Computed values

Within r2SCAN+rVV10, the band of the O-H stretch of hydrogen-bonded OH bonded to Hf (one mode per cell) at the reacting site after the step O-Hf(C5H5)(NMe2)(OH)* + H2O → O-Hf(C5H5)(OH)2* + HNMe2 (earlier: HfCp(NMe2)3 binds at O-H and loses NMe2 as HNMe2, then H2O replaces the grafted group's NMe2 with OH, releasing HNMe2) on hydroxylated (101) face of α-cristobalite SiO2 with 4.9 OH nm⁻² present as single silanols (cell covering 1.6 square nanometres) (remark: such values missed their lab check in r2SCAN+rVV10; the product may have lower forms; rough for a hydrogen-bonded group) is found to have an anharmonic wavenumber ν̃_anh (Morse approximation) of 3458 1/cm.